an O vacancy near the interface of amorphous HfO2 on amorphous InGa3Zn2O8, 5.5 Å into the amorphous HfO2 from interface 2, at a site bonded to 4 Hf, Fermi level at the VBM of amorphous InGa3Zn2O8, against O2 molecules
functional: HISS
remark: one site in one model; not checked against measurements
formation energy, charge state +1: 2.16 eV
formation energy, charge state 0: 6.52 eV

breakdown of SiH$_{3}$OH already adsorbed on molybdenum (111) into SiH$_{3}$* and OH*
functional: harmonic transition-state theory on rev-vdW-DF2
remark: this method missed its lab check on barriers; it probably has a faster way to split; only an estimate, as no saddle converged
log10 of the rate constant of the forward reaction in s⁻¹ at 200 °C: 12.0
log10 of the rate constant of the forward reaction in s⁻¹ at 300 °C: 12.2
log10 of the rate constant of the forward reaction in s⁻¹ at 400 °C: 12.4
log₁₀(k_−1/s⁻¹), reverse step, per site with θ = 1 for each reacting adsorbate, T = 300 °C: 0.7
reactive sticking coefficient at 300 °C (log10): 0.0